Compound	Space group	System	Theory	Remark	Result
alpha-Al2O3	R-3c	C on O's site next to a vacancy of O, net spin 1 μB at charge -1 and 0 μB at charge -2, in a metastable form at charge -1	HISS	-	mass-weighted structural difference ΔQ = (Σ mi ΔR_i²)^½ between charge states -1 and -2 1.70 amu^½ Å; largest atom displacement on changing charge state, -1/-2 0.18 Å
wurtzite AlN	P63mc	H_i-Sc_Al, overall spin moment 1 μB when the defect charge is 0, 0 μB when it is -1	HSE06	one charge is never the lowest (negative U)	mass-weighted structural difference ΔQ = (Σ mi ΔR_i²)^½ between charge states 0 and -1 1.43 amu^½ Å; largest atom displacement on changing charge state, 0/-1 0.27 Å
O vacancy near an interface of the HfO2/SiO2/Si(110) stack	-	a-SiO2 on the top Si(110) face, 0.2 Å into the SiO2 from interface 1, site coordination 2 Si	HSE06	one site in one model; one charge is only metastable; this method missed its lab check; includes rebonding	mass-weighted atomic displacement on charge capture or emission, ΔQ (+1/0) 16.2 amu^½ Å
alpha-quartz SiO2	-	V_O-C_Si, overall spin moment 1 μB when the defect charge is -1, 0 μB when it is -2	r2SCAN	it has rearranged away from the named sites; one charge would lose its carrier to a band	mass-weighted structural difference ΔQ = (Σ mi ΔR_i²)^½ between charge states -1 and -2 3.73 amu^½ Å; largest atom displacement on changing charge state, -1/-2 0.35 Å
interstitial H near the interface of pseudomorphic Si on Si0.75Ge0.25(001)	-	4.1 Å deep in the Si from interface 1, bonds to 2 Si at charge +1 vs. 1 Si at charge -1	HSE06	one site in one model; this method missed its lab check; includes rebonding	mass-weighted atomic displacement on charge capture or emission, ΔQ (+1/-1) 4.9 amu^½ Å
hexagonal La2O3	P-3m1	C_La, spin magnetic moments of 3 and 2 μB in charge states +4 and +3, respectively, metastable in charge state +3	HSE06	it has rearranged away from the named sites; the same atoms are lower as another defect; the spin is unsure	mass-weighted structural difference ΔQ = (Σ mi ΔR_i²)^½ between charge states +4 and +3 3.75 amu^½ Å; largest atom displacement on changing charge state, +4/+3 0.20 Å
β-Si3N4	-	O_i-P_Si, overall spin moment 1 μB when the defect charge is 0, 0 μB when it is -1	HISS	it has rearranged away from the named sites	mass-weighted structural difference ΔQ = (Σ mi ΔR_i²)^½ between charge states 0 and -1 1.10 amu^½ Å; largest atom displacement on changing charge state, 0/-1 0.12 Å
zinc-blende GaP	-	P_Ga, overall spin moment 0 μB when the defect charge is +2, 1 μB when it is +1	HISS	-	mass-weighted structural difference ΔQ = (Σ mi ΔR_i²)^½ between charge states +2 and +1 3.05 amu^½ Å; largest atom displacement on changing charge state, +2/+1 0.30 Å